- amorphous SiBCN with 8 at.% H (Si28B24N54C8H10 model), reaction Si-C + NH3 → Si-NH2 + H-C of one molecule with one Si-C bond, one typical bond, r = 1.82 Å, θ(Si–C–X) = 104°/111°/119°, nearest neighbors of attacked Si: 3 N and 1 C, of leaving C: 2 B and 2 Si: transition-state theory on r²SCAN+rVV10 (remark: not checked against measurements; the glass is a bond-switching model; other bonds change too; this glass's gap and easiest reactions may be those of defects; no tunnelling or back reaction) log10 of the first-order rate constant in s⁻¹ at 400 °C for a molecule adjacent to the bond 9.6, log10 of the reaction rate per bond in s⁻¹ at 400 °C, in equilibrium with the gas at 1 bar -63.6, log10 of the first-order rate constant in s⁻¹ at 900 °C for a molecule adjacent to the bond 11.3, log10 of the reaction rate per bond in s⁻¹ at 900 °C, in equilibrium with the gas at 1 bar -34.7
- non-crystalline In–Ga–Zn oxide with [In]:[Ga]:[Zn] = 5:1:6, O atom (bonded to 2 In and 2 Zn; 2.84 Å from the defect) at interstitial H (charge -1; as H on metal; nearest metals Zn at 1.7 Å, In at 2.0 Å, In at 2.6 Å, Zn at 3.0 Å and Ga at 3.1 Å): r2SCAN meta-GGA (remark: such values missed their lab check; a learned potential made the glass; usually not the lowest form at this charge; the sign means little, as η is near 1) C_Q(¹⁷O) 3.11 MHz, EFG asymmetry parameter η 0.91
- gas-phase dissociation SnH(NMe2)⁺ → Sn(NMe2) + H⁺: ωB97M-V//ωB97X-D3(BJ) (remark: not checked against measurements) reaction energy for dissociation at 0 K 8.45 eV
- LuPd2Si2 [I4/mmm], structure optimized with r2SCAN: PBEsol + Boltzmann transport with a constant relaxation time (remark: the same calculation in r2SCAN missed its lab check on Hall coefficients for a constant mean free path) ordinary low-field Hall coefficient RH for B ∥ a at 295 K (negative for electrons) 0.985 ×10⁻¹⁰ m³/C, 295 K low-field ordinary Hall coefficient (B along c, electrons negative, holes positive) -0.803 ×10⁻¹⁰ m³/C, orientationally averaged weak-field ordinary Hall coefficient at 295 K 0.389 ×10⁻¹⁰ m³/C
- isolated neutral B–Cs diatomic system, lowest electronic state found, unrestricted calculation: scalar-relativistic r²SCAN net number of unpaired spins at a separation of 0.7 Å 0.00, net number of unpaired spins at a separation of 0.8 Å 2, net number of unpaired spins at a separation of 0.9 Å 2, net number of unpaired spins at a separation of 1 Å 2, net number of unpaired spins at a separation of 1.1 Å 2, net number of unpaired spins at a separation of 1.2 Å 2
- amorphous phase of HfSiO4, reaction Hf-O + H2O → Hf-OH + H-O of one molecule with one Hf-O bond, one scissile bond of 2.1 Å selected for a low-lying transition state, with 5 O around the target Hf and 3 Hf around the leaving O, whose other bonds are at 97° and 108° to it: PBE0-D3(BJ) on r²SCAN+rVV10 geometries (remark: a learned potential made the glass) theoretical gamma-point energy gap of the simulation cell before exposure to the molecule 6.72 eV, theoretical zone-centre energy gap of the cell before the neighbouring molecule reacts 6.79 eV
- AlCl3 on the Al/Sc-terminated (111) surface of Al3Sc: r²SCAN+rVV10//rev-vdW-DF2 (remark: the same calculation in rev-vdW-DF2 missed its lab check) E_ads (negative if bound) -1.85 eV, ΔEf (vs. Al(s), HCl(g), H2(g)) -4.97 eV
- the sublimation Mo4F20(s) → Mo4F20(g), molecular crystal, space group C2/m, 1 formula unit per primitive cell: r²SCAN-D4//rev-vdW-DF2 (remark: the same calculation in rev-vdW-DF2 missed its lab check on differences between like compounds) ΔE_sub (static, no vibrations) 112.7 kJ/mol, enthalpy change on sublimation at 298 K 107.6 kJ/mol, change in D4 dispersion energy on sublimation (static, gas minus crystal) 62.0 kJ/mol
- the reaction NH2* + O* → NH* + OH* on Al/Ni-terminated NiAl(110): r²SCAN+rVV10//rev-vdW-DF2 (remark: the same calculation in rev-vdW-DF2 missed its lab check; a lower minimum lies just before the saddle) energy barrier measured from the isolated adsorbed reactants 1.00 eV
- isolated Ti adatom at the A-type step (square microfacet) of Ni(111): transition-state theory on RPBE (remark: the same calculation in r2SCAN+rVV10 missed its lab check on barriers) hop-over (roll-over) step-descent rate per path at 25 °C 0.19 s⁻¹, hop-over (roll-over) step-descent rate per path at 100 °C 79 s⁻¹, hop-over (roll-over) step-descent rate per path at 250 °C 78000 s⁻¹, hop-over (roll-over) step-descent rate per path at 400 °C 3.6e+06 s⁻¹
- Cl⁻ production by DEA to gas-phase SnCl3(NiPr2) with SnCl2(NiPr2) as the neutral fragment: PBE0-D3(BJ)//ωB97X-D3(BJ) (remark: not checked against measurements) thermodynamic energy threshold E_thr at 0 K -0.30 eV
- non-crystalline In–Ga–Zn oxide with [In]:[Ga]:[Zn] = 3:1:2, O atom (bonded to 2 In and 2 Zn; 3.24 Å from the defect) at an O vacancy (charge +2; the missing O was bonded to 3 In and 1 Ga; nearest metals Ga at 2.2 Å, In at 2.3 Å, In at 2.4 Å, In at 2.5 Å and Zn at 3.2 Å): r2SCAN meta-GGA (remark: not checked against measurements; a learned potential made the glass; without the cell's charged background, about 0.2 eV higher per unit of positive charge; with the core hole its sign may differ) initial-state ΔBE(O 1s) vs. the O mean in the defect-free film 0.50 eV, initial-state contribution to the O 1s binding energy shift, referenced to the same atom with no defect present 0.11 eV